[r2SCAN] Pt3B (P6322, hexagonal): electronic DOS in a window of about ±0.2 eV centered on the Fermi energy = 0.340 states/eV per atom
[PBEsol] Ta4Ge3Sn (Pm): electronic DOS in a window of about ±0.2 eV centered on the Fermi energy = 0.546 states/eV per atom
[r2SCAN-L] SrCu2Sn2 (C2/m), -1% uniaxial strain along [001]: electronic DOS in a window of about ±0.2 eV centered on the Fermi energy = 0.415 states/eV per atom
[HSEsol+SOC] ordered Sc2P0.5As0.5Bi (P2/m, monoclinic), P = 1 GPa: electronic DOS in a window of about ±0.2 eV centered on the Fermi energy = 0.191 states/eV per atom
[LDA] Ga4N3As (P3m1): electronic DOS in a window of about ±0.2 eV centered on the Fermi energy = 0.155 states/eV per atom
[mBEEF] Pt5In (P-62m), +1.6% biaxial strain in the (0001) plane, other dimensions held: electronic DOS in a window of about ±0.2 eV centered on the Fermi energy = 1.104 states/eV per atom, strain-induced change in total energy = 11.93 meV/atom, average in-plane stress (tensile positive) = 7.284 GPa
[r2SCAN+SOC] Ti3MoIr2 (Cmmm, orthorhombic), -1% (001) biaxial strain: electronic DOS in a window of about ±0.2 eV centered on the Fermi energy = 0.401 states/eV per atom, strain-induced change in total energy = 3.393 meV/atom, average in-plane stress (tensile positive) = -3.647 GPa
[BLYP] Nb6RuAu (Pm-3, cubic): electronic DOS in a window of about ±0.2 eV centered on the Fermi energy = 0.845 states/eV per atom
[r2SCAN+SOC] AuPdIn (C2/m, monoclinic): electronic DOS in a window of about ±0.2 eV centered on the Fermi energy = 0.359 states/eV per atom
[optB88-vdW] Sc3Sb2Se (Immm, orthorhombic): electronic DOS in a window of about ±0.2 eV centered on the Fermi energy = 0.410 states/eV per atom
[HSE06] MnPt7 (Fm-3m, cubic) (remark: not the ground state): electronic DOS in a window of about ±0.2 eV centered on the Fermi energy = 0.513 states/eV per atom, near-EF spin polarization = -19.22 %, G_VRH = 91.79 GPa, polycrystalline Young's modulus (Hill) = 245.1 GPa, stiffness matrix element C11 = 333.8 GPa, stiffness matrix element C12 = 203.9 GPa
[r2SCAN] Ti6GaSb (Pm-3): electronic DOS in a window of about ±0.2 eV centered on the Fermi energy = 1.405 states/eV per atom
[WC] SrMgZnSi2 (I-4m2, tetragonal), at the lattice parameters of SrAgZnSi2: electronic DOS in a window of about ±0.2 eV centered on the Fermi energy = 0.244 states/eV per atom
[SOGGA] V2MoTe6 (C2/m, monoclinic), [010] axis strained uniaxially by -0.75% (remark: doubtful): electronic DOS in a window of about ±0.2 eV centered on the Fermi energy = 0.435 states/eV per atom
[r2SCAN] SrAlGa4 (P6/mmm, hexagonal) (remark: doubtful): electronic DOS in a window of about ±0.2 eV centered on the Fermi energy = 0.320 states/eV per atom
[WC] IrRh2Al3 (P4/mmm, tetragonal): electronic DOS in a window of about ±0.2 eV centered on the Fermi energy = 0.287 states/eV per atom